[PBEsol] (010)-oriented WTiO₄ surface (space group No. 65), 6.9 Å film: density of states within about 0.2 eV of the Fermi level = 0.725 states/eV per atom
[PBEsol] hcp Fe (space group P63/mmc), (0001) surface, 15.4 Å film (remark: doubtful): density of states within about 0.2 eV of the Fermi level = 1.438 states/eV per atom
[PBE] delta-WN (space group P-6m2), (11-20) surface, 5.7 Å film: density of states within about 0.2 eV of the Fermi level = 0.335 states/eV per atom
[rev-vdW-DF2] SnSiGe₂ (space group No. 156): density of states within about 0.2 eV of the Fermi level = 0.078 states/eV per atom
[PBE] (010)-oriented ZrTiSi₄ surface (space group No. 38), 7.2 Å film: density of states within about 0.2 eV of the Fermi level = 0.646 states/eV per atom
[RPBE] (100)-oriented FeNiB₂ surface (space group No. 31), 4.6 Å film (remark: doubtful): density of states within about 0.2 eV of the Fermi level = 0.470 states/eV per atom
[PBEsol] Zr₂AlN MAX phase: density of states within about 0.2 eV of the Fermi level = 0.378 states/eV per atom
[r²SCAN+D3(BJ)] MoSeTe (space group P21/m), sheet, 2 layers: density of states within about 0.2 eV of the Fermi level = 0.304 states/eV per atom